Within RPBE, diffusion of the Ni self-interstitial along the coincidence interface of Si-terminated NiSi2(111) with Ta-terminated WC-type TaN(0001) (matched at 7:12 surface cells, rotated by 10.9°, TaN strained by -1% and -1%) (remark: the same calculation in r2SCAN missed its lab check; an idealized interface) is found to have a segregation energy referenced to the identical defect in bulk NiSi2 (negative values favor segregation) of -1.71 eV.
Within LC-ωPBE-D3(BJ)/SMD//B3LYP-D4, the cleavage of the Zn–O bond of the Zn(OH)(H2O)2–OZn(OH)(H2O)2 cluster by HF in aqueous solution (model of In, Ga, Zn or Sn oxide, e.g. IGZO or ITO) (3 further explicit waters, etchant at 1 mol/L, a path on which the metal first binds the new group) (remark: this method missed its lab check; includes the metal's uptake of water; the metal may hold too few waters; forms with a further bridge, which can be much lower, were left out) is found to have a ΔG of the reactant complex vs. separated reactants (25 °C) of -31.0 kJ mol⁻¹, a relative Gibbs energy of TS1 (Zn-F formation, 25 °C, separated reactants taken as zero) of -17.7 kJ mol⁻¹, a Gibbs energy with respect to the infinitely separated reactants of the intermediate with the bond intact and a new group other than water coordinated to the metal at 25 °C of -33.4 kJ mol⁻¹, a Gibbs energy of the Zn–O cleavage transition state (TS2) at 25 °C measured from the reactants at infinite separation of 6.7 kJ mol⁻¹ and a ΔG of the product complex vs. separated reactants (25 °C) of -25.0 kJ mol⁻¹.